Computed values

| Formula | Symmetry | System | Theory | Remark | Result |
|---|---|---|---|---|---|
| gas-phase conversion of SiH2I2 to SiHI2OCH2CH3 via protonolysis by CH3CH2OH with release of H2 | - | - | r²SCAN-D4//ωB97X-D3(BJ) | the same calculation in ωB97M-V missed its lab check on activation energies | 298 K activation enthalpy for the singlet channel measured from the separated-reactant asymptote 94.7 kJ/mol |
| hafnon (hafnium silicate) | - | point defect Mn_Si | HSE06 | a charge may not be stable; this method missed its lab check | q_max (stable charge states) 2 e |
| a shorted capacitor of wurtzite Ga0.67Sc0.33N (0001) between N-ended VN(111) electrodes | - | 8 cation planes thick, ordered alloy with zigzag chains of the rarer cation, rock-salt VN strained to fit the film, abrupt single-domain model | r²SCAN+rVV10 | not checked against measurements; an electrode reconstructed | ratio of the out-of-plane polarization in the middle of the film to that of the bulk 98 % |
| zinc-blende ZnS | F-43m | point defect B_S, dopant-favourable growth limit, (Δμ_B, Δμ_S) = (-0.04, -1.97) eV with respect to the elements | r²SCAN with HSE06 band edges | not checked against measurements | ΔEf(q = +3) with the Fermi energy at the VBM 1.12 eV; ΔEf(q = +2) with the Fermi energy at the VBM 2.31 eV; ΔEf(q = 0) with the Fermi energy at the VBM 4.23 eV; ΔEf(q = -1) with the Fermi energy at the VBM 5.88 eV; ΔEf(q = -2) with the Fermi energy at the VBM 8.45 eV |
| tBuOH adsorbed on bare monoclinic ZrO2(-111) | - | molecular adsorption, coverage 0.75 nm⁻² | HSE06-D3//r²SCAN+rVV10 | at best metastable, as a reacted form is lower in r2SCAN+rVV10 | ΔE_ads (negative means binding) -1.64 eV |
| protonolysis channel of the gas-phase PtF6 + (CH3)3CNH2 reaction leading to Pt((CH3)3CNH)F5 + HF | - | - | PBE0-D3(BJ)//ωB97X-D3(BJ) | the same calculation in ωB97M-V missed its lab check on activation energies; strong spin-orbit coupling is left out | activation enthalpy at 298 K relative to the separated reactants on the triplet surface -78.5 kJ/mol |
| OsSi (osmium monosilicide) | Pm-3m | isolated [100] nanowire with a diameter of 0.81 nm, made, 12 atoms/cell, cell formula Os6Si6, 300 K, I ∥ wire axis | r2SCAN | not checked against measurements; magnetic here, unlike the bulk, perhaps spuriously; functionals differ widely on its moments; its moments gain little, and may vanish with more k-points | ballistic-limit conductance (chemical potential shift Δμ = -0.2 eV) 5.21 G₀; ballistic-limit conductance (chemical potential shift Δμ = -0.1 eV) 5.98 G₀; ballistic-limit conductance (chemical potential shift Δμ = +0.1 eV) 5.49 G₀; ballistic-limit conductance (chemical potential shift Δμ = +0.2 eV) 6.31 G₀ |
| a-InGaZnO4 at a low density of 5.53 g/cm³ | - | O atom (of those within 4 Å) whose 1s level changes most at interstitial H (charge -1) | LAK on r²SCAN geometries | such values missed their lab check; a learned potential made the glass; some sites include a lasting rearrangement of the glass; most sites probably have a lower form | mean abs(C_Q) of ¹⁷O over 32 sites 3.44 MHz; 32-site minimum of the magnitude of C_Q = eQV_zz/h for O-17 0.52 MHz; max abs(C_Q) of ¹⁷O over 32 sites 5.91 MHz; 1σ spread in the magnitude of C_Q(¹⁷O) across 32 sites 1.30 MHz |
| CuAl2 (copper dialuminide) | I4/mcm | unsupported (110) film with a thickness of 3.11 nm, made, 29 atomic layers, Al termination on both faces, as-cut d12 = 1.35 Å to the subsurface Al layer, ordered F overlayer on the top face, coverage 4.9 atoms nm⁻², T = 300 K, I ∥ [001] | RPBE on rescaled r²SCAN geometries | not checked against measurements | ballistic Landauer conductance per width 27.8 G₀/nm; area-normalized ballistic conductance 0.680 ×10¹⁵ S/m²; conductance per unit cross section relative to bulk in the ballistic limit 0.602; bulk-normalized conductivity (CRTA, same τ as bulk) 0.450; ballistic conductance relative to the clean film along the same crystal direction 0.768 |
| monoclinic hafnium oxide | - | W_Hf-Si_Hf complex, spin magnetic moments of 1 and 2 μB in charge states +1 and 0, respectively, metastable in charge state +1 | HSE06 | such values missed their lab check | emission FWHM at 0 K for electron capture in charge state +1 0.53 eV |
| Na-B codoped zincblende ZnO with 4.17% and 4.17% of the cations replaced, respectively | - | σ = 0, single SQS configuration, Zn44Na2B2O48 | PBEsol | the same calculation in HSE06 missed its lab check | theoretical bandgap energy (counting any defect levels) 0.5 eV |
| α-alumina | - | Zn_Al-Mg_Al complex, charge +1, spin 3/2, about C1 symmetry, nucleus: Mg with 6 O at 1.93 to 2.33 Å, part of the defect, 2.33 Å from the atom with the most spin | r²SCAN on HSE06 geometries | - | ²⁵Mg nuclear quadrupole coupling constant 11.4 MHz; ∫(ρ↑ − ρ↓) dV over the atom's Voronoi cell 0.004 electrons |
| five-coordinate site of α-AlF3(01-12) | - | ligand transfer F* + Ga(NMe2)3 → NMe2* + GaF(NMe2)2, which hands NMe2 to a top Al atom (originally bonded to 5 F), A = 1.92 nm² per surface cell | HSE06-D3(BJ)//r²SCAN+rVV10 | r2SCAN+rVV10 missed its lab check on barriers; a higher saddle may lie on the way; a lower path may exist; the saddle may be that of another motion | activation barrier relative to the adsorbed state 1.75 eV; transition-state energy relative to the separated reactants -1.40 eV; reverse activation barrier relative to the adsorbed products 0.77 eV |
| N2H4* → NH2NH* + H* on Ir(211) precovered with 1.6 hfac nm⁻² | - | 1.82 nm² cell, hfac: hexafluoroacetylacetonate | harmonic transition-state theory on RPBE//rev-vdW-DF2 | any barrier to entering the layer is left out | log10 of the unblocked reaction probability per gas-surface encounter at 300 °C (no blocking by the layer) 0.0 |
| Ga_Al centre near the interface of Al2O3-capped Al0.25Ga0.75N(0001) | - | 4.8 Å inside the a-Al2O3 layer, measured from interface 1 with the Ga-face (0001) of Al0.25Ga0.75N, site bonded to 4 O atoms | HSE06 | one site in one model; a metastable level; this method missed its lab check; includes rebonding | Franck–Condon (vertical) charge transition level, -2 → -1, above the Al0.25Ga0.75N valence band edge 1.63 eV; lattice relaxation energy following the vertical -2 → -1 transition 1.77 eV; mass-weighted atomic displacement on charge capture or emission, ΔQ (-1/-2) 13.5 amu^½ Å |
| AlN (aluminum nitride) | - | Y_Al-Ti_Al complex, charge -1, spin 1, about Cs symmetry, nucleus: Al with 4 N at 1.83 to 1.91 Å, 3.17 Å from the atom with the most spin, mean of 2 alike | PBEsol on HSE06 geometries | - | ²⁷Al CQ -3.42 MHz; ∫(ρ↑ − ρ↓) dV over the atom's Voronoi cell 0.016 electrons |